DFT results

Within r²SCAN, Bi at the Σ9 symmetric tilt grain boundary with [1-10] tilt axis and (221) habit plane in fcc Al (solute at the most compressed Al site of the GB, 1 atom per 0.96 nm²) (remark: this method missed its lab check) is found to have a solute segregation energy, referenced to a substitutional site in bulk Al (negative values favour segregation) of -0.09 eV.